First-principles data

* LaAsO3 (R3m): r2SCAN+D3(BJ)-ATM static dielectric constant 8